At the r2SCAN+rVV10 level, Lu on W's site in free-standing monolayer 2H-WSe2 (remark: a further charge may be stable) shows a most stable charge with Fermi level in mid gap of -1 e.